## a free-standing (111) film of 2 cation layers cut from polar orthorhombic (Pca21) HfO2, polar axis c, bare
r²SCAN+rVV10 results
remark: this method missed its lab check
change from the bulk in the spacing between cation layers 1 and 2 (counted from the polarization's positive face): -0.5 %